When Fe2NiAl (space group F-43m) is calculated with r²SCAN, the ΔE_f is -0.29 eV per atom.
When CsLaHgTe3 (space group Cmcm, #63) is calculated with r²SCAN, the magnetic moment per atom is 0.00 μ_B/atom.